Computed values

compound  space group  theory  result
BeHf3Si2Te  Cmcm  r2SCAN+rVV10  density 9.48 g/cm³; cohesive energy 5.98 eV/atom; states at Fermi level 0.206 per eV per atom
Fe3O10Sb2  P42/mnm  r2SCAN+U  density 5.81 g/cm³; energy above competing phases 57 meV/atom; states at Fermi level 0.18 per eV per atom
AlAu2Ir2Ti2  I4/mmm  r2SCAN meta-GGA  density 13.85 g/cm³; energy above competing phases 55 meV/atom; cohesive energy 5.64 eV/atom; states at Fermi level 0.44 per eV per atom
AgOTi2  P-3m1  r2SCAN meta-GGA  density 6.78 g/cm³; energy above competing phases 123 meV/atom; cohesive energy 5.14 eV/atom; states at Fermi level 0.46 per eV per atom